Calculated properties

When GaAl₂N₃ (space group I4/mmm, tetragonal) (-1.5% biaxial strain in the (100) plane) is calculated with PBEsol, the hole effective mass mh* harmonically averaged over directions is 0.715 m_e, the shear modulus (VRH average) is 212.1 GPa, the Young's modulus (Voigt–Reuss–Hill average) is 508.3 GPa, the strain energy is 8.303 meV per atom and the average of the two in-plane principal stresses (tension taken as positive) is -9.963 GPa.
We ran LDA on α-beryllium monoxide (at 6 GPa) and found that its hole effective mass mh* harmonically averaged over directions is 1.054 m_e.